* bixbyite indium oxide (Ia-3, no. 206), Se_O, net spin 1 μB at charge +3 and 0 μB at charge +2, in a metastable form at charge +3: HSE06 hybrid DFT (remark: it has rearranged away from the named sites; one charge is never the lowest (negative U); from an extrapolated curve; such barriers missed their lab check, and real ones can be far lower) electron capture barrier Eb (classical, CCD, initial charge state q = +3) 0.46 eV